Calculated properties

| Compound | Space group | Case | Functional | Calculated largest gap near E_F [eV] | Calculated gap between the highest occupied and lowest unoccupied levels [eV] |
|---|---|---|---|---|---|
| NaKRb4Sb2 | P-6m2 | Sb-site As (As_Sb) (next to 3 K and 8 Rb), substitution level 1/8 | r²SCAN | 0.468 | 0.468 |